First-principles data

1. Co1 F9 Ga2 (space group C2/m): r²SCAN+U (remark: without LO-TO splitting) highest zone-center phonon 703 cm⁻¹
2. Cl2 Co1 O2 Sr2 (space group I4/mmm): r²SCAN+U (remark: without LO-TO splitting) highest zone-center phonon 515 cm⁻¹
3. Sc4InN3 (space group P63/mmc): DFT (r2SCAN) (remark: without LO-TO splitting) highest zone-center phonon 586 cm⁻¹
4. Cl5 Pu1 Rb2 (space group Pnma): r²SCAN+rVV10 (remark: without LO-TO splitting) highest zone-center phonon 248 cm⁻¹
5. Mo1 Se4 Te4 W3 (space group P3m1): r²SCAN+rVV10 (remark: without LO-TO splitting) highest zone-center phonon 298 cm⁻¹
6. bismuth scandate (BiScO<sub>3</sub>) (space group C2/m): DFT (r2SCAN) (remark: has imaginary modes; without LO-TO splitting) highest zone-center phonon 562 cm⁻¹
7. PaCl4 (space group I41/amd): r²SCAN+rVV10 (remark: without LO-TO splitting) highest zone-center phonon 325 cm⁻¹
8. Au5 Cs7 O2 (space group Immm): DFT (r2SCAN) (remark: without LO-TO splitting) highest zone-center phonon 562 cm⁻¹
9. C1 F1 La1 N2 (space group Cmcm): DFT (r2SCAN) (remark: without LO-TO splitting) highest zone-center phonon 2085 cm⁻¹
10. Ru3 Sn2 Ta2 (space group R3m): DFT (r2SCAN) (remark: without LO-TO splitting) highest zone-center phonon 240 cm⁻¹
11. tetrapalladium sulfide (Pd<sub>4</sub>S) (space group P-42<sub>1</sub>c): DFT (r2SCAN) (remark: without LO-TO splitting) highest zone-center phonon 315 cm⁻¹
12. LaSeF (space group P63/mmc): DFT (r2SCAN) (remark: without LO-TO splitting) highest zone-center phonon 300 cm⁻¹
13. In2 P4 Si1 Sn1 (space group Fmm2): DFT (r2SCAN) (remark: without LO-TO splitting) highest zone-center phonon 483 cm⁻¹
14. O8 P2 Sr1 V1 (space group C2/m): r²SCAN+U (remark: without LO-TO splitting) highest zone-center phonon 1184 cm⁻¹
15. HgAl2S4 (space group Fd-3m): DFT (r2SCAN) (remark: without LO-TO splitting) highest zone-center phonon 432 cm⁻¹
16. CaScSi3O8(OH) (space group P-1): DFT (r2SCAN) (remark: without LO-TO splitting) highest zone-center phonon 2937 cm⁻¹
17. F6 Pd1 Sr2 (space group Cmce): DFT (r2SCAN) (remark: without LO-TO splitting) highest zone-center phonon 530 cm⁻¹
18. In3 S2 Sb1 (space group Pmn2<sub>1</sub>): r²SCAN+rVV10 (remark: without LO-TO splitting) highest zone-center phonon 255 cm⁻¹
19. Ga1 H5 Sr1 (space group Pnma): DFT (r2SCAN) (remark: without LO-TO splitting) highest zone-center phonon 1930 cm⁻¹
20. In2SeS (space group P3m1): r²SCAN+rVV10 (remark: without LO-TO splitting) highest zone-center phonon 354 cm⁻¹
21. Ba2 Se4 V1 (space group P2<sub>1</sub>/m): r²SCAN+U+rVV10 (remark: without LO-TO splitting) highest zone-center phonon 372 cm⁻¹
22. Ba2 O7 P1 V1 (space group Cm): DFT (r2SCAN) (remark: has imaginary modes; without LO-TO splitting) highest zone-center phonon 1066 cm⁻¹
23. Ni1 O6 Sc1 Te1 (space group P4<sub>2</sub>nm): r²SCAN+U (remark: without LO-TO splitting) highest zone-center phonon 762 cm⁻¹
24. Co1 O10 P2 V2 (space group P2<sub>1</sub>/c): r²SCAN+U (remark: without LO-TO splitting) highest zone-center phonon 1164 cm⁻¹
25. Hg2CdSe3 (space group Cc): r²SCAN+rVV10 (remark: without LO-TO splitting) highest zone-center phonon 189 cm⁻¹
26. Ag2 Cd1 S4 Si1 (space group I-42m): DFT (r2SCAN) (remark: without LO-TO splitting) highest zone-center phonon 505 cm⁻¹
27. Mn1 Na5 O4 (space group Pmn2<sub>1</sub>): r²SCAN+U (remark: without LO-TO splitting) highest zone-center phonon 593 cm⁻¹
28. Cu1 Ho2 O14 S2 Te2 (space group P-1): DFT (r2SCAN) (remark: without LO-TO splitting) highest zone-center phonon 1188 cm⁻¹
29. Ba1 Ge2 S5 (space group Fd-3m): r²SCAN+rVV10 (remark: has imaginary modes; without LO-TO splitting) highest zone-center phonon 468 cm⁻¹
30. B2 O9 S2 (space group C2): r²SCAN+rVV10 (remark: without LO-TO splitting) highest zone-center phonon 1447 cm⁻¹
31. LaLuO3 (space group R-3): DFT (r2SCAN) (remark: without LO-TO splitting) highest zone-center phonon 571 cm⁻¹
32. BaCa2(PO4)2 (space group R-3): DFT (r2SCAN) (remark: without LO-TO splitting) highest zone-center phonon 1056 cm⁻¹